DFT results

With PBEsol, we obtain for a neutral interstitial N atom (N_{i}) in body-centered cubic Mo (32-atom supercell, elemental reference states) (remark: doubtful) an energy of formation of 0.35 eV. With PET-MAD-S 1.6 (machine-learned potential), we obtain for monoclinic ordered Al0.25In0.75P0.5Sb0.5 (space group #8) an atomic volume of 28.6 Å³ per atom. Calculations on a sheet of ordered Hf0.5Zr0.5S3 with vdW-DF2 (remark: doubtful: it includes the strain energy of another functional's geometry) yield a formation enthalpy of -1.31 eV/atom. With PBEsol, we obtain for the (001) surface of Hg2As3I (space group C2/c) (4.2 Å film) an E_vac − E_VBM of 5.12 eV. Calculations on trigonal GeSi11 (space group #156) with PBE yield a unit-cell parameter a of 3.865 Å and a lattice parameter c of 19.16 Å. With BLYP, we obtain for a neutral interstitial H atom (H_{i}) in tetragonal Ba2TiNbO6 (space group #123) (supercell of 30 atoms) a near-Fermi-level density of states (DOS, window half-width ≈ 0.4 eV) of 0.251 states/eV per atom. Calculations on the (100) surface of stishovite (SiO2) (8.4 Å thin film) with WC yield an E_vac − E_VBM of 8.53 eV. Measurements on SiO2 (amorphous) find an ionisation energy of 9.4 eV. With PET-OMat-S (machine-learned potential), we obtain for tetragonal ordered InP0.8Sb0.2 (space group #119) a lowest optical phonon frequency at Γ (imaginary shown as negative) of 37.43 cm-1. Calculations on Te at the I position (Te_{I}) in orthorhombic KIF4 (space group #69) (1-in-4 replacement) with AM05 yield a net spin magnetisation per cell of 1 μB and a largest local magnetic moment (spin contribution) of 0.465 μB. Calculations on thortveitite-type Y2Si2O7 with PBE0 yield a calculated widest DOS gap near the Fermi level E_F of 7.395 eV and a calculated ε(lowest unoccupied) − ε(highest occupied) of 7.395 eV. Calculations on cubic AlVRe2 (space group #216) with PBE yield an atomic volume of 14.3 Å³ per atom. With PBEsol, we obtain for cubic B4SbAs3 (space group #215) an atomic volume of 14.7 Å³ per atom.